First-principles data

Within VASP (HSE06 single points, Freysoldt), 3-fold VO beside the dopant in Sc-doped polar HfO2 with Δμ(O) = −2.6 eV (remark: Fermi level 2 eV below the conduction edge) is found to have a defect formation energy of 2.79 eV.